Computed values

r2SCAN meta-GGA run on AlN (aluminium nitride) (space group P6_3mc), ordered alloy formed by replacing 1 out of every 8 Al atoms with Ge, hexagonal wurtzite, P3m1-symmetric Al7GeN8 cell with no net charge, shear deformation in the (10-10)[-12-10] system, otherwise stress-free (remark: run without spin, though a magnetic state lies lower at the highest stress) finished: strain energy at 1.4% shear strain = 0.1 meV atom⁻¹, strain energy at 2.4% shear strain = 0.7 meV atom⁻¹, strain energy at 3.5% shear strain = 2.1 meV atom⁻¹, strain energy at 7% shear strain = 11.9 meV atom⁻¹, strain energy at 10.5% shear strain = 30.1 meV atom⁻¹, strain energy at 14% shear strain = 56.0 meV atom⁻¹